Simulation summary

According to r²SCAN, Ca2Pd4GaSb3 (P-4m2) has a n(Sb 5s) per atom summed over filled states of 1.6, an antimony 5s band centre (filled states only, Fermi level at zero) of -9.95 eV, a n(Sb 5p) per atom summed over filled states of 3.7 and an antimony 5p band centre (filled states only, Fermi level at zero) of -3.44 eV.